First-principles data

Formula	Symmetry	Case	Theory	Remark	Result
OH-terminated α-cristobalite SiO2(101) with 4.9 OH nm⁻² as single silanols	-	reaction O-SiMe2Cl* + NH3 → O-SiMe2(NH2)* + HCl (co-reactant's ligand exchange; following O-H* + SiMe2Cl2 → O-SiMe2Cl* + HCl; the grafted Si is bonded to one O of the surface), 1.63 nm² cell	r2SCAN+rVV10	-	highest occupied level of the slab (before the step, relative to vacuum) -7.80 eV; lowest unoccupied level of the slab (before the step, relative to vacuum) -1.27 eV; highest occupied level of the slab (after the step, with any gaseous product gone, relative to vacuum) -6.88 eV; lowest unoccupied level of the slab (after the step, with any gaseous product gone, relative to vacuum) -1.17 eV
α-Ga2O3	R-3c	Sr on Ga's site, with the pure elements as reservoirs	r2SCAN with HSE06 band edges	not converged with the cell's size; not checked against measurements	formation energy with Fermi level in mid gap 1.32 eV; most stable charge with Fermi level in mid gap -1 e
(110) surface of tungsten, initially bare, with 7.1 chlorine atoms added per square nanometer	-	recoil ejection of WCl2 from the surface, kick along the outward normal to the group WCl2 as a whole with ligands that it shared with its neighbours, which has 10 W-W and 4 Cl-W bonds to the surface and whose W lies 1.93 Å below the highest atom, 0.85 nm² cell at 0 K, one trajectory after a recoil of 11.87 eV	r2SCAN molecular dynamics	-	force pulling the WCl2 back (at 207.97 fs) 1.14 eV/Å; force pulling the WCl2 back (at 283.88 fs) 0.39 eV/Å
antipolar orthorhombic (Pbca) Hf0.5Zr0.5O2 with S on 1.56% of the anion sites	-	stress-free, one quasi-random Hf16Zr16O63S cell	HSE06 on r2SCAN+rVV10 geometries	not checked against measurements	theoretical band gap (counting any defect levels) 4.62 eV
reaction Rh(CH2CHCH2)3* + O* → Rh(CH2CHCH2)2* + CH2CHCH2O* on Rh(111) precovered with 5.7 CO per nm²	-	1.57 nm² cell	optB88-vdW//rev-vdW-DF2	the same calculation in rev-vdW-DF2 missed its lab check on clean surfaces' barriers; an adsorbed state may be short-lived; the barrier may be too low, as DFT didn't follow the whole path; DFT didn't follow the whole path	activation barrier from the separately adsorbed reactants 1.51 eV
CH3CH2I(ads) → C2H5(ads) + I(ads) on Ir(111) at a CH2CHCH2 precoverage of 2.9 nm⁻²	-	1.03 nm² cell	harmonic transition-state theory on optB88-vdW//rev-vdW-DF2	the same calculation in rev-vdW-DF2 missed its lab check on clean surfaces' barriers; the program warned about an electronic state; the layer rearranges into a higher form than its reference, and a lower one may exist; any barrier to entering the layer is left out	log10 of the reaction probability per collision from the gas (300 °C, if the layer doesn't block it) -1.6
monoclinic (P21/c) ZrO2 with Sn on 6.25% of the cation sites	-	clamped to the polar phase's (111) plane at +2% biaxial strain, in its own lowest orientation, one quasi-random Zr30Sn2O64 cell	HSE06 on r2SCAN+rVV10 geometries	not checked against measurements	theoretical band gap (counting any defect levels) 5.38 eV
rhombohedral Bi2Se3	R-3m	Bi-site Ta	HSE06	-	distance from the Ta atom to its nearest neighbour, Se (charge +2) 2.53 Å; displacement of the Ta atom from the lattice site (charge +2) 0.14 Å